rVV10 gives Ta$_4$MoTe$_{10}$ [R3m] a volume of 27.7 Å³/atom.